Simulation summary

a parallel bilayer of PtSe2 in AbC AbC stacking, sites lettered from the bottom, anions in capitals by r2SCAN+rVV10 → interlayer spacing between the facing atomic planes 2.856 Å, interlayer shear mode of rigid layers 19.3 cm-1, interlayer breathing mode of rigid layers 21.3 cm-1
antiparallel two-layer stack with ZrS2 below, HfS2 above and atomic planes ordered AbC AcB from the bottom up, sites lettered from the bottom, anions in capitals, strained to a common lattice by r2SCAN+rVV10 (remark: not checked against measurements) → interlayer spacing between the facing atomic planes 3.074 Å, electrostatic potential step (vacuum above minus below) 48.4 mV, interlayer shear mode of rigid layers 15.3 cm-1, interlayer breathing mode of rigid layers 34.9 cm-1, electron transfer from the lower layer to the upper -1.25 ×10¹² cm⁻²
R-type MoSe2 homobilayer with AbA BcB stacking, under a vertical pressure of 0.5 GPa, sites lettered from the bottom, anions in capitals by optB86b-vdW (remark: not checked against measurements; sensitive to the choice of valence shells) → interlayer spacing between the facing atomic planes 3.100 Å
antiparallel HfS2 homobilayer with the stacking sequence AbC AcB, under a vertical pressure of 2 GPa, sites lettered from the bottom, anions in capitals by optB86b-vdW (remark: not checked against measurements; sensitive to the choice of valence shells) → interlayer spacing between the facing atomic planes 2.805 Å